- Mn2GeTe4 (I-42m): DFT (LDA) atomic volume 29.3 Å³ per atom
- RbGaPH (P3m1): DFT (LDA) average electron effective mass 0.14 mₑ